Simulation summary

| Compound | Symmetry | Functional | Elastic stiffness constant C$_{44}$ [GPa] | Isotropic Poisson ratio (VRH) | Polycrystalline longitudinal sound velocity [km s⁻¹] | Polycrystalline shear wave velocity [km s⁻¹] | Debye temperature from elastic wave velocities [K] |
|---|---|---|---|---|---|---|---|
| Hf$_3$C$_2$N | I4/mmm | PET-MAD-S 1.6 (machine-learned potential) | 147.1 | 0.194 | 5.889 | 3.630 | 518.0 |